DFT results

A Cl substitutional on O in InVO4 (Cmcm, no. 63) (8f lattice site located at 0, 0.25, 0.05) was studied in HSE06, where its trap level Et − Ev (+1/0) equals 2.68 eV and its trap depth Ec − Et (+1/0) equals 2.03 eV. Mg on Tb's site in Cs3Tb2DyS6 (C2/m) was studied in r2SCAN+rVV10 with HSE06 band edges (remark: 4f levels left out), where its trap level Et − Ev (+1/0) equals 0.54 eV, its trap depth Ec − Et (+1/0) equals 2.45 eV, its trap level Et − Ev (0/-1) equals 0.64 eV and its trap depth Ec − Et (0/-1) equals 2.35 eV. Within r2SCAN+rVV10 with HSE06 band edges, a vanadium substitutional on Sn in MgIn2SnAs4 (I-42m, no. 121) is found to have a trap level Et − Ev (+1/0) of 0.17 eV, a trap depth Ec − Et (+1/0) of 0.74 eV, a trap level Et − Ev (0/-1) of 0.53 eV and a trap depth Ec − Et (0/-1) of 0.39 eV. S on the Mo site in MoSeS (P-6m2, no. 187) (Wyckoff 1d, x = 1/3, y = 2/3, z = 0.5) was studied in HSE06, where its trap level Et − Ev (+1/0) equals 0.33 eV, its trap depth Ec − Et (+1/0) equals 0.66 eV, its trap level Et − Ev (0/-1) equals 0.97 eV and its trap depth Ec − Et (0/-1) equals 0.02 eV. Within r2SCAN+rVV10 with HSE06 band edges, interstitial H in ordered CdTe0.25Se0.75 (Pmm2, no. 25) (remark: further charges may be stable) is found to have a trap level Et − Ev (+1/-1) of 1.17 eV and a trap depth Ec − Et (+1/-1) of 0.11 eV. Within HSE06, P on Si's site in orthorhombic ZnSiN2 (Pna21) is found to have a trap level Et − Ev (+1/0) of 4.78 eV and a trap depth Ec − Et (+1/0) of 0.05 eV. Within HSE06, a N vacancy in ZnC6H2O4N2·2H2O (P-1, no. 2) is found to have a trap level Et − Ev (0/-1) of 2.35 eV and a trap depth Ec − Et (0/-1) of 1.25 eV. A Zr substitutional on Y in YInO3 (P63cm, no. 185) (2a site at (0, 0, 0)) was studied in r2SCAN with HSE06 band edges, where its trap level Et − Ev (+1/0) equals 3.53 eV and its trap depth Ec − Et (+1/0) equals 0.03 eV. Within r2SCAN with HSE06 band edges, Li on Zn's site in Zn2Ge2As3P (C2) is found to have a trap level Et − Ev (0/-1) of 0.02 eV and a trap depth Ec − Et (0/-1) of 1.33 eV. Within HSE06, interstitial Si in Cu2SiSe3 (Cc) is found to have a trap level Et − Ev (+2/0) of 0.39 eV, a trap depth Ec − Et (+2/0) of 1.01 eV, a trap level Et − Ev (0/-1) of 1.09 eV, a trap depth Ec − Et (0/-1) of 0.31 eV, a trap level Et − Ev (-1/-2) of 1.35 eV and a trap depth Ec − Et (-1/-2) of 0.05 eV. A vacancy of Hf next to interstitial H in HfZrO4 (Pc) (an ordered alloy) was studied in r2SCAN, where its trap level Et − Ev (-1/-3) equals 0.79 eV. Te on As's site in Ti2Ru3As2 (R3m) (site 3a at 0 0 0.74) was studied in DD-RSH-CAM (remark: further charges may be stable), where its trap level Et − Ev (+1/0) equals 0.57 eV and its trap depth Ec − Et (+1/0) equals 0.00 eV. Within HSE06, an As vacancy in CaCuAs (P63/mmc, no. 194) (remark: further charges may be stable) is found to have a trap level Et − Ev (+1/0) of 0.49 eV and a trap depth Ec − Et (+1/0) of 0.02 eV. Within r2SCAN with HSE06 band edges, an O vacancy in CuNb13O33 (C2/m, no. 12) (Wyckoff 4i, at 0.2 0 0.53 in direct coordinates) (remark: further charges may be stable; By its imaginary polar vibration the perfect crystal would distort at 0 K, and these numbers are for the undistorted form) is found to have a trap level Et − Ev (+2/+1) of 1.97 eV, a trap depth Ec − Et (+2/+1) of 0.01 eV and a trap depth Ec − Et (+1/0) of 0.00 eV. Dy on the Rb site in RbDyS2 (R-3m, no. 166) was studied in r2SCAN+rVV10 with HSE06 band edges (remark: further charges may be stable; 4f levels left out), where its trap level Et − Ev (+2/+1) equals 2.69 eV and its trap depth Ec − Et (+2/+1) equals 0.50 eV. Within HSE06, interstitial Au in Au2O(SeO3)2 (Pba2) is found to have a trap level Et − Ev (+2/+1) of 0.39 eV, a trap depth Ec − Et (+2/+1) of 2.61 eV, a trap level Et − Ev (+1/0) of 2.28 eV, a trap depth Ec − Et (+1/0) of 0.72 eV, a trap level Et − Ev (0/-1) of 2.99 eV and a trap depth Ec − Et (0/-1) of 0.01 eV.